* Co1 Hf1 (No. 221): DFT-r2SCAN volume 16 Å³ per atom
* Sr3TlN (P63/mmc), (10-10) surface: r2SCAN+rVV10 E_surf 0.6 J m-2
* Ag3 Sb2 Sr1 (No. 164), (01-13) slab: DFT-r2SCAN electron work function 4.7 eV
* BaAg2SiS4 (I222): DFT-r2SCAN net magnetic moment μ 0.0 μB/atom
* orthorhombic LaFeO3 (No. 62), (100) slab: r2SCAN+U E_surf 1.2 J m-2
* Mn4 Si2 Zr1 (No. 136), double counting: fixed, bands: pbesol, kelvin: 600: PBEsol+DMFT at 600 K with a fixed double counting magnetic-ion share of the DMFT DOS at the gap edge where that share is smaller (0 if gapless or if a wide band sets the gap) 0.00 %
* Mo1 O4 W1 (No. 65): r2SCAN+U volume 12 Å³ per atom
* Ag3 Ga5 Sr2 (No. 72): DFT-r2SCAN volume 22 Å³ per atom